[r²SCAN+U, with Tb³⁺ and U = 5 eV] TbRhO3 [Pnma], U: 5, valence: 3: uppermost filled 4f level position calculated with r2SCAN + Hubbard U = -1.9 eV, position of the lowest unoccupied 4f level (r2SCAN+U) = 4.3 eV
[DFT (r2SCAN)] Al4C2SeS [I-4]: volume = 16 A^3/atom
[DFT (r2SCAN)] tetragonal Mn2RhSn: mass per unit volume = 8.77 g/cc, energy relative to competing phases = -18 meV atom⁻¹, atomization energy per atom = 4.14 eV/atom, total density of states (TDOS) at E_F = 0.41 per eV per atom
[r²SCAN+rVV10] NaRhO2 [P63/mmc]: magnetic moment = 0.0 μ_B/atom
[DFT (r2SCAN)] HgAsP [I212121]: mass per unit volume = 7.00 g/cc, energy relative to competing phases = 48 meV atom⁻¹, atomization energy per atom = 2.19 eV/atom, total density of states (TDOS) at E_F = 0.09 per eV per atom
[DFT (r2SCAN)] GeSe (germanium selenide) [R-3m]: modulus of rigidity (G) = 15 GPa, Young's modulus E = 37 GPa
[diffusion Monte Carlo on cohesion (with LDA's fixed nodes)] Sr3As14 [P21/c]: cohesive energy E_coh from diffusion quantum Monte Carlo = 3.10 eV/atom
[PBEsol+DMFT at 600 K, paramagnetic] Bi2NiO6 [P42/mnm]: largest single-axis instantaneous local moment from dynamical mean-field theory = 1.87 μB, largest long-lived local moment of the paramagnet along a single axis from dynamical mean-field theory = 1.80 μB, paramagnetic bandgap E_g calculated with DMFT = 0.0 eV
[hybrid DFT (HSE06)] MgAl2SiN4 [Pmn21]: calculated band gap = 5.7 eV
[r²SCAN+rVV10] cubic Na3PSe4 [I-43m], (411) surface (remark: may be polar): E_surf = 0.5 J/m²
[r²SCAN+rVV10] Cs2WS4 (cesium tetrathiotungstate) [Pnma], (010) slab: E_surf = 0.2 J/m²
[DFT (r2SCAN)] BaSr2O3 [P-3m1]: mass per unit volume = 5.37 g/cc, energy relative to competing phases = 25 meV atom⁻¹
[DFT (r2SCAN)] TiO(SO4) (titanyl sulfate) [P212121]: mass per unit volume = 2.89 g/cc, energy relative to competing phases = -39 meV atom⁻¹, atomization energy per atom = 5.32 eV/atom [expt.: TiO(SO4) (orthorhombic, Pmn21): density = 2.96 g/cm³]
[DFT (r2SCAN)] Ba2H3I [P-3m1], (10-11) surface: ionisation energy = 4.5 eV
[DFT (r2SCAN)] Sr3NpO6 [R-3]: formation enthalpy = -3.3 eV/atom [expt.: Sr3NpO6 (phase not stated): formation enthalpy = -3125.8 kJ/mol (single crystal, 298 K)]
[DFT (r2SCAN)] MnFe7 [Fm-3m]: volume = 12 A^3/atom
[DFT (r2SCAN)] TcNi [I41/amd]: mass per unit volume = 10.52 g/cc, energy relative to competing phases = 92 meV atom⁻¹, atomization energy per atom = 5.44 eV/atom, total density of states (TDOS) at E_F = 0.93 per eV per atom
[hybrid DFT (HSE06)] BaAlSiH [P3m1]: calculated band gap = 1.2 eV
[hybrid DFT (HSE06)] AgBi5S8 [C2/m]: formation enthalpy = -0.3 eV/atom
[AFQMC on cohesion (with the RPA's size correction)] SrBe2N2 [I4/mcm]: auxiliary-field QMC cohesive energy E_coh = 4.91 eV/atom, correlation fraction of the cohesive energy (E_coh^corr/E_coh) = 34 %
[HSE06 under pressure (with r²SCAN's cells and pressures)] Rb2CN2 [C2/m]: change in the lowest direct HSE06 energy gap per unit volumetric strain = -5.07 eV
[hybrid DFT (HSE06)] Ag2HgSiTe4 [I-42m]: calculated band gap = 0.6 eV
[hybrid DFT (HSE06)] colquiriite-type LiCaCrF6: calculated minimum direct energy gap = 6.08 eV, mass per unit volume = 3.18 g/cc, energy relative to competing phases = -20 meV atom⁻¹
[DFT (r2SCAN)] Zr3Co8Cu [R3m]: largest atomic magnetic moment = 1.70 μB, volume magnetization μ_0M = 0.70 T, magnitude of the spin polarization at the Fermi level = 49 %, energy gain of the FM state over the most stable alternative spin configuration = 13 meV per magnetic atom